Computed values

We ran BLYP on Li4Na2HgPb (No. 123) (under biaxial strain of -0.8% in the (001) plane) and found that its volume is 21.2 Å³/atom.
We ran PBE on Hf5NbN6 (C2/m) (-1.5% biaxial strain in the (001) plane) and found that its volume is 11.3 Å³/atom.
We ran rigid-ion Morse (force field) on ordered Sn0.25Ge0.25Si0.5O2 (No. 71) (under an applied pressure of 6 GPa) and found that its volume is 9.3 Å³/atom.
When TiSn2S2Se4 (No. 156) is calculated with rev-vdW-DF2, the volume is 23.7 Å³/atom.
We ran PET-OMat-S+D3(BJ) (machine-learned potential) on AlB5N6 (No. 189) (under an applied pressure of 1.5 GPa) and found that its volume is 9.0 Å³/atom.
We ran PBE on BaSrHf2O6 (P4/mmm) (at 3 GPa) and found that its volume is 14.2 Å³/atom.
When SnSi4C5 (P3m1) (-2% uniaxial strain along [1-100]) is calculated with PBE, the volume is 11.5 Å³/atom.
We ran r2SCAN on La2TiCoO6 (No. 225) (under an applied pressure of 16 GPa) and found that its volume is 10.9 Å³/atom.